Calculations on Co8GaHf3 (R-3m, rhombohedral) with DFT (r2SCAN) (remark: the magnetic order is undecided) yield a net magnetic moment of 0.00 μB per atom. Calculations on Cu2O5Sc2 (Pna21, orthorhombic) with r2SCAN+U yield a net magnetic moment of 0.00 μB per atom. With DFT (r2SCAN), we obtain for CdGa4P4S (R3m, rhombohedral) a net magnetic moment of 0.00 μB per atom. Calculations on ordered Mg1.875Hg0.125GaPN4 (P1, triclinic) with r2SCANh yield a net magnetic moment of 0.00 μB per atom. Calculations on CuNaO2 (C2/m, monoclinic) with DFT (r2SCAN) yield a net magnetic moment of 0.00 μB per atom. With DFT (r2SCAN), we obtain for ordered AuIn0.5Al0.5 (P21/m, monoclinic) a net magnetic moment of 0.00 μB per atom. Calculations on La3Ru2Ga2 (P21/m) with DFT (r2SCAN) yield a net magnetic moment of 0.00 μB per atom. With DFT (r2SCAN), we obtain for Ge2Pd8Sb (C2/m, monoclinic) a net magnetic moment of 0.00 μB per atom. Calculations on NdNi4Al (Cmmm) with DFT (r2SCAN) (remark: 4f moments left out) yield a net magnetic moment of 0.00 μB per atom. With r2SCAN+rVV10, we obtain for ordered Ga0.5Al0.5O (R-3m, rhombohedral) a net magnetic moment of 0.00 μB per atom. With DFT (r2SCAN), we obtain for B11Rh18 (P1, triclinic) a net magnetic moment of 0.00 μB per atom. Calculations on CuHg2InSe4 (I-42m) with hybrid DFT (HSE06) yield a net magnetic moment of 0.00 μB per atom. With DFT (r2SCAN), we obtain for Ag8Hg3RhSe16Sn4 (Cm, monoclinic) a net magnetic moment of 0.00 μB per atom. Calculations on B4Co3Ru3Y2 (P6/mmm, hexagonal) with DFT (r2SCAN) yield a net magnetic moment of 0.00 μB per atom. Calculations on Mn4Rh2As3 (Amm2) with DFT (r2SCAN) yield a net magnetic moment of 0.95 μB per atom. With DFT (r2SCAN), we obtain for Cu3GaS4 (Pmn21, orthorhombic) a net magnetic moment of 0.00 μB per atom. Calculations on Br2Hg2O (P-1, triclinic) with hybrid DFT (HSE06) yield a net magnetic moment of 0.00 μB per atom. With DFT (r2SCAN), we obtain for Hg3Ho (P63/mmc, hexagonal) (remark: 4f moments left out) a net magnetic moment of 0.00 μB per atom. Calculations on NSi2Ta3 (P4132, cubic) with DFT (r2SCAN) yield a net magnetic moment of 0.00 μB per atom. With r2SCAN+rVV10, we obtain for WC-type NbN (P-6m2) a net magnetic moment of 0.00 μB per atom. With DFT (r2SCAN), we obtain for Ag7Au2 (P-31m, trigonal) a net magnetic moment of 0.00 μB per atom. Calculations on Sb4Sc5Te (Immm, orthorhombic) with DFT (r2SCAN) yield a net magnetic moment of 0.00 μB per atom. Calculations on potarite (HgPd) with DFT (LDA) yield a net magnetic moment of 0.00 μB per atom. With DFT (r2SCAN), we obtain for LaPdSb (P63/mmc, hexagonal) a net magnetic moment of 0.00 μB per atom. With HSE06+D3, we obtain for MnO22Pb18Ti (I4, tetragonal) (remark: the magnetic order is undecided) a net magnetic moment of 0.07 μB per atom. With DFT (r2SCAN), we obtain for IrS4 (P21/c) a net magnetic moment of 0.00 μB per atom. Calculations on O12Rb2Si4U (P-1, triclinic) with r2SCAN+rVV10 yield a net magnetic moment of 0.00 μB per atom. With DFT (r2SCAN), we obtain for Ca2Co12P7 (P-6, hexagonal) a net magnetic moment of 0.36 μB per atom. With hybrid DFT (HSE06), we obtain for Ba8Nb4O24Ti3 (P3m1, trigonal) a net magnetic moment of 0.00 μB per atom. With hybrid DFT (HSE06), we obtain for NaO8Sb5 (P-1, triclinic) a net magnetic moment of 0.00 μB per atom. With r2SCAN+rVV10, we obtain for GeS4Y6 (Cmcm, orthorhombic) a net magnetic moment of 0.00 μB per atom. With r2SCAN+rVV10, we obtain for double perovskite CaO6Sr2U a net magnetic moment of 0.00 μB per atom.